Computed values

triclinic C13H19Cl2NO [P-1, No. 2] by r²SCAN+rVV10 → mean Bader basin volume (C) 9.5 Å³, mean Bader basin volume (H) 6.1 Å³, mean Bader basin volume (O) 18.2 Å³, mean Bader basin volume (N) 9.5 Å³, mean Bader basin volume (Cl) 31.5 Å³
Hf3Zr3Al2 [R32] by r2SCAN meta-GGA → mean Bader basin volume (Hf) 20.7 Å³, mean Bader basin volume (Zr) 18.9 Å³, mean Bader basin volume (Al) 24.2 Å³
orthorhombic Sr2Zn2Sn3 [Cmcm, No. 63] by r2SCAN meta-GGA → mean Bader basin volume (Sr) 20.7 Å³, mean Bader basin volume (Zn) 19.9 Å³, mean Bader basin volume (Sn) 35.7 Å³
tetragonal CoNi2InC [P4/mmm, No. 123] by r2SCAN meta-GGA → mean Bader basin volume (Co) 10.8 Å³, mean Bader basin volume (Ni) 10.9 Å³, mean Bader basin volume (In) 15.5 Å³, mean Bader basin volume (C) 8.4 Å³